{"compound": "trigonal RbAu3Se2 (rubidium gold selenide)", "space_group": "P-3m1, trigonal", "method": "r²SCAN", "E_f [eV atom⁻¹]": -0.50}
{"compound": "monoclinic intermetallic CoCu4Al5(100) surface", "space_group": "C2/m, monoclinic", "system": "20.0 Å thick layer", "method": "HSE06", "density of states within about 0.2 eV of the Fermi energy [states/eV per atom]": 0.288}
{"compound": "orthorhombic Y5Ni2Te (yttrium nickel telluride)", "space_group": "Fmmm, orthorhombic", "system": "Te-site I, on 1 of 4 sublattice sites", "method": "SOGGA", "density of states within about 0.4 eV of the Fermi energy [states/eV per atom]": 1.017}
{"compound": "monoclinic KAuBr3 (potassium gold bromide)", "space_group": "C2/m, monoclinic", "method": "PET-OMat-S+D3(BJ) (machine-learned potential)", "isotropic shear modulus μ (Hill approximation) [GPa]": 5.62, "VRH Young's modulus [GPa]": 15.08, "ν_H": 0.341, "v_L (polycrystal) [km/s]": 2.166, "S-wave velocity of the polycrystalline material [km/s]": 1.064, "Debye temperature from elastic constants [K]": 112.3}
{"compound": "rhombohedral Co3AuSb12 (cobalt gold antimonide)", "space_group": "R-3, rhombohedral", "system": "neutral Co vacancy defect, 32-atom simulation cell", "method": "r²SCAN", "mean outward relaxation of the nearest neighbours around the defect [Å]": -0.033, "largest displacement of a host atom [Å]": 0.152}
{"compound": "tetragonal CaHfAg2Sb4 (calcium hafnium silver antimonide)", "space_group": "P4mm, tetragonal", "system": "neutral Sb self-interstitial, 32-atom host supercell, chemical potentials taken from the elemental phases", "method": "r²SCAN+D3(BJ)-ATM", "remark": "doubtful: it includes the strain energy of another functional's geometry", "formation energy E_f [eV]": 3.15}
{"compound": "Fe2Nb2O7", "space_group": "C2/m", "system": "(010) surface, 8.1 Å film", "method": "MVS", "ionization potential (IP) [eV]": 4.53}
{"compound": "rhombohedral AlGa2BAs4", "space_group": "R3m, rhombohedral", "method": "SevenNet-0 (machine-learned potential)", "lowest zone-center optical phonon frequency (negative if imaginary) [cm^-1]": 44.94}